DFT results

| Crystal | Space group | Functional | Result | experiment |
|---|---|---|---|---|
| rhombohedral Dy2O3 | R-3m, No. 166 | r²SCAN | mass per unit volume 9.07 g/cc; E_compound − E_competing phases 202 meV atom⁻¹ | Dy2O3 (Ia-3): density = 8300 kg/m³ |
| tetragonal Nb2ReRuAu2 | P4mm, No. 99 | r²SCAN | mass per unit volume 14.49 g/cc; E_compound − E_competing phases 79 meV atom⁻¹; cohesive energy of the solid 5.74 eV atom⁻¹; density of states at the Fermi level 0.48 per eV per atom | - |
| monoclinic Mg2HgAl2Se6 | C2, No. 5 | r²SCAN | mass per unit volume 4.45 g/cc; cohesive energy of the solid 3.43 eV atom⁻¹ | - |
| ZnGaO(BO3) | Pnma | r²SCAN | mass per unit volume 5.25 g/cc; E_compound − E_competing phases 52 meV atom⁻¹; cohesive energy of the solid 5.26 eV atom⁻¹ | - |